Computed values

r²SCAN run on rhombohedral Ga6NP4As in R3 finished: mean electron effective mass = 0.11 electron masses